Compound	Space group	Theory	Linear dichroism in F K-edge XAS [Mb]	Energy of the first F K-edge peak below the conduction band minimum (BSE) [eV]
Cs2HfCl4F2	C2/m	BSE on r2SCAN	2.59	2.8